First-principles data

crystal  space group  system  functional  remark  result
MgPt4Pd4  I4/mmm  neutral platinum-site vacancy, 27-atom supercell  DFT-r2SCAN  -  density of states within about 0.4 eV of the Fermi level 1.003 states/eV per atom
ZrTiCoPd(110) surface  P4mm  8.3 Å slab  DFT-r2SCAN  -  surface energy 1.70 J/m2
Pb7Se2Te5  P-1  -  PBEsol0  -  computed widest gap near the Fermi level 1.508 eV; computed gap between filled and empty levels 1.508 eV
LaIr2Zn2B  P4/mmm  neutral lanthanum-site vacancy, 24-atom cell, chemical potentials of the pure elements  r²SCAN-L  doubtful: it includes the strain energy of another functional's geometry  defect formation energy 3.37 eV
ordered Nb3Al0.5Ga0.5  Pm-3  -  PBEsol+DMFT  -  largest lasting moment of a d shell in the paramagnet 0.179 μB; largest instantaneous moment of a d shell 1.739 μB; mass enhancement of the quasiparticles 1.131
LaZnRhGe2(100) surface  I-4m2  8.3 Å slab  BEEF-vdW  -  work function 3.83 eV
La5NO2S4  P-1  Ge substituting for N, 1 in 4  DFT-PBEsol  -  net spin moment of the cell 1 μB; largest spin moment on one atom 0.322 μB
HgZn3Se2Te2  P3m1  Sb substituting for Se (next to 4 Zn), 1 in 8  DFT-PBEsol  -  substitution energy 1.70 eV
delafossite AgNiO2  R-3m  -  DFT-HSE06  -  computed band gap 0.00 eV
MgPt2Ga  I4/mmm  -  mBEEF  -  density of states within about 0.4 eV of the Fermi level 0.242 states/eV per atom
Na2PtI6  R-3  sheet, 2 layers  optB86b-vdW  -  ionization energy 6.38 eV
TaNbCl6Br2  C2  -  MACE-MPA-0+D3(BJ) (machine-learned potential)  -  bulk modulus 14 GPa
Sr2RuCuO6  I4/m  -  DFT-r2SCAN  doubtful: it relaxed to a cell whose proportions differ from the given one's by over 8%  elastic constant C13 132.6 GPa; elastic constant C33 170.0 GPa; elastic constant C44 58.70 GPa; largest spin moment on one atom 1.462 μB; Poisson's ratio (Hill average) 0.347; longitudinal speed of sound in a polycrystal 6.055 km/s
SrPdSn3  I4mm  substitutional zirconium on the strontium site, 1 out of 5  r²SCAN+SOC  doubtful: it includes the strain energy of another functional's geometry  substitution energy 2.85 eV
Cs3RbK2Sb2(11-20) surface  P3m1  15.4 Å slab  DFT-r2SCAN  -  surface energy 0.25 J/m2
MnSe  P4/nmm  substitutional bismuth on the selenium site, 1 out of 16  DFT (LDA)  doubtful  net spin moment of the cell 0.268 μB; largest spin moment on one atom 4.261 μB
Ru2Ir3Zn  P4/mmm  -  DFT-r2SCAN  -  lattice constant a 2.711 Å; lattice constant c 11.32 Å; density 16.84 g/cm³; mean distance to the nearest neighbour 2.658 Å; shortest distance between two atoms 2.631 Å
CaRu4Sn6  I-42m  -  PET-OMAD-S (machine-learned potential)  -  bulk modulus 121 GPa
MgSn4Te5(11-20) surface  R-3m  6.6 Å slab  DFT-HSE06  -  electron affinity 4.43 eV
ZrVSe4(100) surface  P21  11.1 Å slab  DFT-PBEsol  doubtful: the cells may differ in a second way, such as a distortion that only some of them made, so their differences needn't come from the stated change  surface energy 0.03 J/m2
W2RuNi  P4/mmm  substitutional copper on the ruthenium site, 1 out of 8  DFT-HSE06  doubtful: it includes the strain energy of another functional's geometry  substitution energy 1.24 eV
Hf3NiGe2(100) surface  Pnma  15.9 Å slab  DFT-HSE06  -  work function 4.24 eV
Ag4Al3GaS8  C2  -  DFT-HSE06  -  mean distance from Ga to its 4 nearest neighbours 2.286 Å; mean distance from Al to its 4 nearest neighbours 2.260 Å
Sr5N2S2(010) surface  C2/m  9.7 Å slab  HISS  -  electron affinity 1.86 eV
BaSrCu2O8  P1  -  DFT-r2SCAN  -  energy of mixing from BaCuO4 and SrCuO4 in the P-1 structure 6.793 meV/atom
YOCl  R-3m  substitutional nitrogen on the oxygen site, 1 out of 8  rVV10  -  net spin moment of the cell 1 μB; largest spin moment on one atom 0.659 μB
Ti2RuCoSi2  Pmn21  -  DFT-r2SCAN  -  density of states within about 0.4 eV of the Fermi level 0.628 states/eV per atom
In5GaAl2As8  Pm  neutral aluminum-site vacancy (site 1 of 2), 32-atom supercell  DSH  doubtful: the moment doesn't fit the electron count, so bands are partly filled on this k-mesh  computed gap between filled and empty levels 0.000 eV; net spin moment of the cell 1.75 μB; largest spin moment on one atom 0.262 μB
ZrBi  P213  neutral nitrogen interstitial, 32-atom supercell, Zr-rich conditions  DFT (LDA)  doubtful: it includes the strain energy of another functional's geometry  defect formation energy -1.77 eV
YZr3C2S2  P3m1  -  PET-MAD-S 1.6 (machine-learned potential)  without LO-TO splitting  top optical phonon 532 cm-1
ordered W0.25Mo0.75C  Pmn21  neutral molybdenum-site vacancy (site 3 of 3), 32-atom cell, chemical potentials of the pure elements  DFT-PBEsol  -  defect formation energy 6.22 eV
LaPbO2Cl  P21/m  -  DFT-r2SCAN  -  computed band gap 3.62 eV